## product complex of the gas-phase protolysis ReF₆ + (CH₃)₂NNH₂ → Re(CH₃N(CH₃)NH)F₅ + HF, spin multiplicity 2
ωB97X-D3(BJ) results
Re-F distance (bond that the reaction breaks): 3.66 Å
Re-F Mayer bond order (bond that the reaction breaks): 0.03
H-N distance (bond that the reaction breaks): 2.66 Å
H-N Mayer bond order (bond that the reaction breaks): 0.00
Re-N distance (bond that the reaction forms): 1.99 Å
Re-N Mayer bond order (bond that the reaction forms): 1.66